formula & functional & remark & activation energy for migration of the Zn–vacancy pair on Cu sites along [001] [eV] & activation energy for migration of the Zn–vacancy pair on Cu sites along [1$\bar{3}$0] [eV] & E$_{m}$ of the Zn interstitial/interstitialcy along [001] [eV] \\
\hline
intergranular diffusion of Zn along the Σ5 (310)[001] symmetrical tilt boundary in fcc Cu & PBEsol & the same calculation in r2SCAN missed its lab check & 0.68 & 0.78 & 0.50 \\